Q: What does GGA-PBEsol give for Zr on Ta's site at the 1/2⟨111⟩ 71° mixed dislocation in Ta in Im-3m (Burgers vector 1/2⟨111⟩, line along ⟨111⟩, glide plane (110), one defect per 8.5 Å of line)?
A: The distance from Zr to its nearest atom (in the bulk) is 2.88 Å and the Löwdin charge of Zr (in the bulk) is -0.04 e.